According to PBEsol, N diffusion along the Σ3(112)[1$\bar{1}$0] symmetric tilt GB in fcc Cu (remark: the same calculation in r2SCAN missed its lab check) has an E$_{segr}$ vs the solute in its ground-state site in bulk Cu (<0 = bound) of -0.37 eV.